Calculated properties

With ωB97M-V//r2SCAN+rVV10, we obtain for the reaction GeCl4(g) + H* → GeCl3* + HCl(g) (exchange with a surface group; the two bonds swap partners) at a surface Si atom on H-covered Si(001)-2×1 (2.36 nm² cell) (remark: not checked against measurements) an activation barrier (from the adsorbed state) of 1.84 eV, a transition-state energy (relative to the separated reactants) of 1.42 eV, a reverse barrier (from the adsorbed products) of 1.90 eV and an overall barrier (largest rise from any state to a later one, desorption included) of 1.84 eV.
With rev-vdW-DF2//r2SCAN+rVV10, we obtain for the reaction SiH4(g) → SiH3* + H* (dissociative adsorption) at the two atoms of one dimer (bare Si and bare Si) on clean Si0.5Ge0.5(001)-2×1, strained to the lattice of Si (−2.0%) (2.36 nm² cell) (remark: r2SCAN+rVV10 missed its lab check on barriers; one random arrangement of the alloy) an activation barrier (from the adsorbed state) of 0.50 eV, a transition-state energy (relative to the separated reactants) of 0.07 eV, a reverse barrier of 1.97 eV and an overall barrier (largest rise from any state to a later one) of 0.50 eV.
With r2SCAN+rVV10, we obtain for the ligand transfer F* + Si(CH3)4 → CH3* + SiF(CH3)3, which hands CH3 to a top Si atom (originally bonded to 3 O and 1 F) on non-crystalline SiO₂ with 4.1 F atoms per square nanometre (1.45 nm² supercell) (remark: this method missed its lab check on barriers; one patch of a glass that a learned potential made) an activation barrier (from the adsorbed state) of 2.60 eV, a transition-state energy (relative to the separated reactants) of 2.12 eV, a reverse barrier (from the adsorbed products) of 2.65 eV and an overall barrier (largest rise from any state to a later one, desorption included) of 2.60 eV.
With optB88-vdW//r2SCAN+rVV10, we obtain for the reaction N-H* + MoO2(acac)2 → N-MoO(OH)(acac)2* (MoO2(acac)2 = bis(acetylacetonato)dioxomolybdenum) on AlN(0001) with a mixed 3:1 NH₂:NH₃ termination, one group on every top Al atom (surface cell area 1.00 nm²) (remark: r2SCAN+rVV10 missed its lab check on barriers; a higher saddle may lie on the way; crowded by its periodic images; other bonds change too; the polar slab has an unscreened field) an activation barrier (from the adsorbed state) of 1.28 eV and a transition-state energy (relative to the separated reactants) of 0.06 eV.
With rev-vdW-DF2//r2SCAN+rVV10, we obtain for the reaction RuCpEt(CO)2 → Ru(C5H5)Et(CO)* + CO* (RuCpEt(CO)2 = dicarbonyl(cyclopentadienyl)(ethyl)ruthenium) on pristine Cu(111) (surface cell area 0.88 nm²) (remark: r2SCAN+rVV10 missed its lab check on barriers) an activation barrier (from the adsorbed state) of 0.45 eV and a transition-state energy (relative to the separated reactants) of -0.17 eV.
Calculations on the etch step (*N)2(*NH)SiF + NH3(g) → (*N)2SiF(NH2)···*NH2 (NH3 adding across the Si-N back bond (to *NH)) on (0001) face of beta-Si₃N₄ carrying 6.0 NH₂ and 6.0 NH groups per square nanometer (cell area 1.50 nm²) with HSE06-D3(BJ)//r2SCAN+rVV10 with a ωB97M-V cluster correction (remark: r2SCAN+rVV10 missed its lab check on barriers; a higher saddle may lie on the way) yield an activation barrier (from the adsorbed state) of 2.42 eV, a transition-state energy (relative to the separated reactants) of 2.10 eV and a reverse barrier of 0.73 eV.
With rev-vdW-DF2//r2SCAN+rVV10, we obtain for the reaction O-H* + TaCl5 → O-TaCl4* + HCl (first ligand exchange) on hydroxylated monoclinic HfO2(-111), with 2.3 terminal OH and 2.3 bridging OH per nm² (1.31 nm² cell) (remark: r2SCAN+rVV10 missed its lab check on barriers; other bonds change too; the saddle may be that of another motion) an activation barrier (from the adsorbed state) of 1.13 eV, a transition-state energy (relative to the separated reactants) of -1.49 eV, a reverse barrier (from an intermediate) of 0.23 eV and an overall barrier (largest rise from any state to a later one, desorption included) of 1.64 eV.
Calculations on the reaction [C5H7O2]* + MoOF4 → F* + [C5H7O2]MoOF3* at a full inhibitor layer of acetylacetone (enol) (bound by Hacac → C5H7O2* + ½ H2; 3.4 per nm²) on bare (100) face of TiN (surface cell area 1.78 nm²) with optB88-vdW//r2SCAN+rVV10 (remark: not checked against measurements; its electronic state is in doubt; the adsorbed precursor is ionized, so this holds only at about one per cell) yield an activation barrier (from the adsorbed state) of 1.67 eV.
Calculations on the reaction SiMe2(nBu)(NMe2) → C8H20NSi* + H* (by C-H scission; SiMe2(nBu)(NMe2) = butyl(dimethylamino)dimethylsilane) on bare Ru(0001) (1.01 nm² cell) with r2SCAN+rVV10 (remark: this method missed its lab check on barriers; crowded by its periodic images) yield an activation barrier (from the adsorbed state) of 0.28 eV and a transition-state energy (relative to the separated reactants) of -1.54 eV.
With HSE06-D3(BJ)//r2SCAN+rVV10, we obtain for the reaction O-H* + Mo(cht)(CO)3 → O-Mo(CO)3(cht·H)* (Mo(cht)(CO)3 = tricarbonyl(cycloheptatriene)molybdenum) on OH-terminated amorphous Al₂O₃ (7.2 OH nm⁻²) (surface cell area 1.11 nm²) (remark: r2SCAN+rVV10 missed its lab check on barriers; a lower path may exist; one patch of a glass that a learned potential made; the slab has a lower form) an activation barrier (from the adsorbed state) of 1.47 eV and a transition-state energy (relative to the separated reactants) of 0.27 eV.
With optB88-vdW//r2SCAN+rVV10, we obtain for the reaction ZrCp(NMe2)3 → C11H22N3Zr* + H* (by C-H scission; ZrCp(NMe2)3 = (cyclopentadienyl)tris(dimethylamido)zirconium) on pristine W(110) (surface cell area 1.13 nm²) (remark: r2SCAN+rVV10 missed its lab check on barriers; crowded by its periodic images; the adsorbed molecule has a nearly broken bond) an activation barrier (from the adsorbed state) of 0.58 eV.
Calculations on the reaction CH3* + H* → CH4(g) (recombinative desorption) at two neighbouring atoms of a step's edge (C-CH3 and C-H) on 4H-SiC(0001) with single-bilayer steps and hydrogen passivation everywhere but the reaction site (2.62 nm² supercell) with RPBE//r2SCAN+rVV10 (remark: r2SCAN+rVV10 missed its lab check on barriers; a higher saddle may lie on the way; a spin crossing wasn't calculated; the saddle covers only part of the step) yield an activation barrier of 3.34 eV.